Within HSE06 + Boltzmann transport with a constant relaxation time, La3Te4 (space group I-43d) (r2SCAN structure) (remark: the same calculation in r2SCAN missed its lab check on Hall coefficients for a constant mean free path; without dispersion, so weakly bound layers or chains may lie too far apart) is found to have a 295 K ordinary Hall coeff. (low field, − for electrons, + for holes) of -16.1 ×10⁻¹⁰ m³/C.
The reaction O-H* + MoO2Cl2 → O-MoO2Cl* + HCl at a full inhibitor layer of (3-aminopropyl)triethoxysilane (bound by APTES + H* → SiC7H18NO2* + C2H6O; 1.4 per nm²), less one molecule per cell, on a-SiO2 with an OH site density of 4.1 sites/nm² (1.45 nm² supercell) was studied in optB88-vdW//r²SCAN+rVV10 (remark: not checked against measurements; one patch of a glass that a learned potential made; the slab has a lower form), where its energy of the transition state with respect to the separated reactants equals 0.04 eV, its ETS − EIS, with the adsorbed state as initial state (IS) equals 1.26 eV, its ΔEr for forming the adsorbed products from the non-interacting reactants equals -0.60 eV and its reaction energy to the fully separated products, referenced to the separated reactants equals -0.22 eV.
Within ωB97M-V//ωB97X-D3(BJ), the gas-phase dissociative ionization e⁻ + SnCp → Sn + Cp⁺ + 2 e⁻ (remark: not checked against measurements; an atom's spin-orbit lowering may be too small) is found to have a thermochemical threshold Eth(0 K) of 10.64 eV.
the gas-phase dissociation AlCl(OMe)⁺ → AlCl + OCH3⁺ (rearranged) was studied in ωB97M-V//ωB97X-D3(BJ) (remark: not checked against measurements), where its dissociation energy (T = 0 K) equals 2.54 eV.
a free-standing (001) film of 4 cation layers cut from monoclinic (P21/c) ZrO2 (bare) was studied in one-shot HSE06 on r²SCAN+rVV10 orbitals and geometries (remark: not checked against measurements), where its γ_surf (mean of both faces) equals 1.4 J m⁻² and its ΔE vs. bulk monoclinic (P21/c) equals 607.2 meV per cation.
a bilayer of H-WSTe (Te-W-S from the bottom) on MoSe2 sliding from AbA BcB to AbA CaC stacking (sites lettered from the bottom, anions in capitals, strained to a common lattice) was studied in optB86b-vdW (remark: not checked against measurements), where its lattice constant equals 3.317 Å, its change in the electrostatic potential step (top vacuum minus bottom vacuum) equals 75.8 mV and its reversible 2D polarisation P⊥ (half the absolute change in perpendicular dipole moment per unit area) equals 0.335 pC/m.
Within LDA on r²SCAN+rVV10 geometries, substitutional La_Hf defect at the (010) 180° domain wall of Pca2_1 Hf0.5Zr0.5O2 (Pbca-like wall with tetragonal mode reversed and polar layers in registry, layered cation order along c, q = -1, defect at (0, 0, 0) in the nonpolar parent cell, one defect per 53 Å² of wall, wall motion with O passing through the cation plane) (remark: not checked against measurements; uncorrected for its images' field, which can attract the wall) is found to have a migration barrier for the domain-wall step through the defect, easier direction of 0.729 eV, an energy barrier for the domain wall to step through the defect in the harder direction of 0.819 eV, a ΔE_barrier for the DW to pass the defect, overall, easier direction of 0.885 eV and an overall energy barrier for the domain wall to pass the defect, harder direction of 0.953 eV.
Within PBE0-D3(BJ), the gas-phase reaction CF3Cl → CF2Cl + F is found to have a DH_298 (bond dissociation enthalpy) of 495.1 kJ/mol and a ΔrS(298 K, 1 bar) of 159 J/(mol K).
[Cd(H2O)7]²⁺ + C3H3N2⁻ = [Cd(C3H4N2)(OH)(H2O)4]⁺ + 2 H2O (aqueous) (ligand, in any protonation state: imidazole) was studied in ωB97M-V/SMD//B3LYP-D4 with no outer waters (remark: this method missed its lab check; the method's mean absolute error on like measurements is 8.1 log units), where its binding constant expressed as log10 K at 25 °C equals 11.5 and its standard reaction Gibbs energy at 25 °C equals -65.9 kJ/mol.
The reaction C4H10O3P* + H2O → BuPO3H2 + OH* at a full inhibitor layer of butylphosphonic acid (bound by BuPO3H2 + OH* → PC4H10O3* + H2O; 3.4 per nm²) on amorphous TiO2 with 4.1 OH per nm² (1.46 nm² cell, gas at 10 Pa) was studied in transition-state theory on r²SCAN+rVV10 (remark: this method missed its lab check on layers' densities and losses; an unconfirmed saddle; one patch of a glass that a learned potential made; the loss may only thin the layer; the products lie above the transition state; the saddle covers only an earlier part of the step; the saddle covers only part of the step; the top comes before the co-reactant splits; with estimated vibrations), where its lg(r_net / s⁻¹) per site, competing pathways excluded, T = 150 °C equals -11.9, its lg(r_net / s⁻¹) per site, competing pathways excluded, T = 250 °C equals -9.3, its lg(r_net / s⁻¹) per site, competing pathways excluded, T = 350 °C equals -7.5 and its lg(r_net / s⁻¹) per site, competing pathways excluded, T = 450 °C equals -6.1.
Within rev-vdW-DF2, cod/Rh(211) (1.78 nm² cell, cod: 1,5-cyclooctadiene) (remark: a forced packing, past saturation) is found to have a WF at 3.4 per nm² of 3.91 eV and an average Bader charge per adsorbate at a coverage of 3.4 nm⁻² of -0.15 e.
the conversion of Al(CH3CH(CH2)CH3)2* and TiCl4* to Al(CH3CH(CH2)CH3)2Cl* and TiCl3* on aluminum-terminated γ-TiAl(110) was studied in harmonic transition-state theory on r²SCAN+rVV10//rev-vdW-DF2 (remark: the same calculation in rev-vdW-DF2 missed its lab check on barriers; the energy of spin polarization is rev-vdW-DF2's; the program warned about an electronic state; the slab's lower magnetic state isn't used), where its log₁₀(k_−1/s⁻¹), reverse step, per site with θ = 1 for each reacting adsorbate, T = 300 °C equals 11.0.
C_i in cubic ordered InAs0.25P0.75 (space group P-43m) (alloy with ordered site occupancies) was studied in DFT-HSE06 (remark: a lower state may be missing; this method missed its lab check), where its lowest value of q among the stable charge states equals 0.00 e.
Within r²SCAN with HSE06 band edges, Ar_i in zinc-blende Ge0.5Si0.5 (chemical potentials referenced to the elemental phases) (remark: a lower state may be missing; not checked against measurements) is found to have a midgap formation energy of 5.88 eV and a favoured charge state with the Fermi energy at the middle of the band gap of 0.00 e.
the decomposition of surface-bound CHC to surface-bound C2 and H on Mo(110) with 14.3 coadsorbed O atoms per nm² (surface cell area 1.12 nm²) was studied in harmonic transition-state theory on optB88-vdW//rev-vdW-DF2 (remark: the same calculation in rev-vdW-DF2 missed its lab check on clean surfaces' barriers; the surface itself rearranges; the layer rearranges into a higher form than its reference, and a lower one may exist; the search may have missed a lower arrangement of the layer; no saddle, and the path may rise further), where its log10 of the rate constant of the forward reaction in s⁻¹ at 200 °C equals -8.7, its log10 of the rate constant of the forward reaction in s⁻¹ at 300 °C equals -5.0 and its log10 of the rate constant of the forward reaction in s⁻¹ at 400 °C equals -2.3.
the aqueous Si–O cleavage intermediate of Si(OH)3-OSiH3 (cluster model for SiO2) with HF2⁻ as the attacking species (4 further explicit waters, etchant at 1 mol/L, associative path; at this point: adduct) was studied in ωB97M-V/SMD//B3LYP-D4, where its Si-O Wiberg bond order (bond to the leaving group) equals 0.54, its partial charge on the central Si from IAO population analysis equals 1.90 e, its IAO charge on the leaving O equals -1.03 e and its Si–F Wiberg index for the newly created bond equals 0.47.
tetragonal (P42/nmc) ZrO2 with Y on 6.25% of the cation sites, Ti on 3.12% of the cation sites and compensating vacancies on 1.56% of the O sites (stress-free, one quasi-random Zr29Y2TiO63 cell) was studied in HSE06 on r²SCAN+rVV10 geometries (remark: the same calculation in r2SCAN+rVV10 missed its lab check), where its ΔE vs. Pca2_1 equals -7.5 meV per formula unit.
Within CCSD(T)//ωB97X-D3(BJ), the gas-phase DEA reaction TaF2 + e⁻ → TaF + F⁻ (remark: not checked against measurements; a ground state's spin is unsure; spin-contaminated) is found to have a thermochemical threshold Eth(0 K) of 3.11 eV.
Within r²SCAN+rVV10, a free-standing β-Ga2O3 (-201) slab (C2/m phase) with 6 cation layers (Miller indices referred to a 12.2 × 3.0 × 5.8 Å cell, 2×1 surface cell, 2 NH3 adsorbed per 45 Å² cell on each surface) (remark: not checked against measurements) is found to have a cation interlayer distance d_1,2, counted from the surface and averaged over the two sides of the slab of 1.761 Å, a cation interlayer distance d_2,3, counted from the surface and averaged over the two sides of the slab of 2.896 Å and a cation interlayer distance d_3,4, counted from the surface and averaged over the two sides of the slab of 1.825 Å.
Within HSE06+rVV10 on r²SCAN+rVV10 geometries, one copper atom on an unsupported 1H-phase MoTe2 monolayer with one tellurium vacancy on the upper side (remark: the same calculation in r2SCAN+rVV10 missed its lab check) is found to have an E_bind at the most favourable binding site, free-atom reference, positive when bound of 3.54 eV and an energy of the lowest-energy site referenced to the adatom on the pristine sheet of -2.04 eV.
Within optB88-vdW//r²SCAN+rVV10, the reaction MoCl5 → MoCl4* + Cl* at a full inhibitor layer of hexafluoroacetylacetone (enol) (bound by Hhfac → C5HO2F6* + ½ H2; 2.8 per nm²) on bare TiN(100) (1.78 nm² cell) (remark: not checked against measurements; an unconfirmed saddle) is found to have an energy of the transition state with respect to the separated reactants of 0.44 eV and a transition-state energy difference between the inhibited and uninhibited surfaces (inhibited − uninhibited, each at its best site) of 5.51 eV.
Within ωB97M-V/SMD//B3LYP-D4, the aqueous cleavage of the Si-O bond of Si(CH3)2-O in the ring Si(CH3)2O(SiH2O)2 (a cluster model of a low-k organosilicate) by acid hydrolysis with H3O⁺ (extra explicit H2O: 3, etchant: 1 mol/L, pathway: direct, no adduct) (remark: this method missed its lab check; probably too high, as the hydronium must stay beside the bond) is found to have an overall free-energy barrier ΔG‡ (25 °C, largest climb from the reactants or any earlier minimum) of 100.3 kJ/mol, a log10 k (Eyring, per bond, k in s⁻¹, 25 °C, 1 M etchant) of -4.8 and a log10 k_Eyring (second order, per bond, k in L mol⁻¹ s⁻¹, dilute limit, 25 °C) of -4.8.
The reaction Ge-H* + Hf(NMe2)4 → Ge-NMe2* + HfH(NMe2)3 (ligand's swap with surface hydrogen) on Ge(100) (2×1) surface with two H per dimer, one on each dimer atom (1.28 nm² surface cell) was studied in r²SCAN+rVV10, where its d_Ge-N (new bond, final state) equals 1.86 Å.
the reaction CH2OH* → CH2* + OH* on Ni-terminated δ-Ni2Si(100) (axes b < a < c) was studied in rev-vdW-DF2, where its d(C–O) at the transition state for the bond being cleaved equals 2.08 Å, its imaginary frequency of the transition state (magnitude, rigid slab) equals 253 1/cm, its net Bader charge of the adsorbate at the transition state equals -0.70 e and its zero-point energy correction to the forward activation energy equals -0.10 eV.
Si3Ge (P-4m2) doped with arsenic to 7.5×10²⁰ cm⁻³ (2.08% of the silicon sites) (ordered alloy, periodic array of neutral dopants, site beside 2 Si and 2 Ge, at the undoped r2SCAN lattice, site symmetry mm2, no spin-orbit coupling) was studied in HSE06 on r²SCAN geometries (remark: this method missed its lab check; another form is close in energy, and other methods may prefer it; the sampled k-points may miss some valleys), where its Fermi level relative to the valence band maximum equals 1.265 eV, its electron effective mass from the plasma frequency equals 0.436 m_0 and its unscreened plasma energy ħω_p equals 1.54 eV.
one Al atom on suspended single-layer 1H-WS2 with two vertically aligned S vacancies, one per face (adsorption minimum, periodically repeated 79-atom sheet) was studied in HSE06+rVV10 on r²SCAN+rVV10 geometries, where its highest occupied level relative to vacuum on the atom side equals -5.67 eV and its lowest unoccupied molecular orbital (LUMO) energy with respect to the vacuum on the atom's side of the sheet equals -4.48 eV.
Within B3LYP-D4/C-PCM with 12 explicit outer waters, aqueous C7H3NO4²⁻ (singlet; ligand, in any protonation state: dipicolinate) (remark: a structure keeps a stray imaginary mode) is found to have an average number of H-bonds donated to outer-shell waters of 0.0 and an average number of HBs accepted from the outer solvating waters of 9.3.
a free pair of neutral boron and fluorine atoms (lowest unrestricted SCF solution located) was studied in scalar-relativistic r²SCAN, where its net unpaired electron count at an internuclear distance of 0.05 Å equals 2, its net unpaired electron count at an internuclear distance of 0.07 Å equals 0.00, its net unpaired electron count at an internuclear distance of 0.1 Å equals 0.00, its net unpaired electron count at an internuclear distance of 0.125 Å equals 0.00, its net unpaired electron count at an internuclear distance of 0.15 Å equals 0.00 and its net unpaired electron count at an internuclear distance of 0.2 Å equals 0.00.
Within r²SCAN+rVV10, the reaction [C4H11N]* + MoO2Cl2 → [C4H11N]·MoO2Cl2 at a full inhibitor layer of butylamine (bound by BuNH2 → C4H11N*; 1.7 per nm²), less one molecule per cell, on amorphous Si3N4 with 4.3 NH2 and 4.3 NH per nm² (1.16 nm² cell) (remark: one patch of a glass that a learned potential made; the reference layer relaxed to a lower form; the slab has a lower form) is found to have a Mo–N distance of the forming or breaking bond in the activated complex of 2.78 Å and a N–Si distance of the forming or breaking bond in the activated complex of 2.52 Å.
Within optB88-vdW//rev-vdW-DF2, atomic O adsorbed on Ru(0001) precovered with 0.6 cymene per nm² (1.59 nm² cell, cymene: p-cymene) (remark: the same calculation in rev-vdW-DF2 missed its lab check on clean surfaces; the clean surface's cell may differ in width) is found to have a coverage-induced change in adsorption energy from the clean surface (positive if weaker) of -0.07 eV.
V_In in cubic In2O3 (q = -3, In site (6 × O, 2.18 Å)) was studied in DFT-r2SCAN (remark: such values missed their lab check, which had only other elements), where its initial-state In 3d core-level binding-energy shift relative to the perfect crystal, averaged over 6 atoms 3.3 Å from the defect center equals -1.27 eV and its initial-state In 3d core-level binding-energy shift relative to the perfect crystal, averaged over 4 atoms 3.8 Å from the defect center equals -1.00 eV.
Within DFT-HSE06, Al_i diffusion in polar orthorhombic HfO2 (space group Pca2_1) (path: the lowest for long-range travel along one line, charge +1) (remark: not checked against measurements) is found to have a lowest eigenvalue of the saddle-point elastic dipole tensor relative to the orientation-averaged ground state (positive for lattice expansion) of -2.1 eV, a middle principal value of the elastic dipole difference between the transition state and the orientational average of the ground state, positive for expansion of 3.7 eV and a ΔP_max, largest principal elastic dipole of the transition state after subtracting the orientation-averaged ground-state dipole (positive for dilatation of the crystal) of 25.1 eV.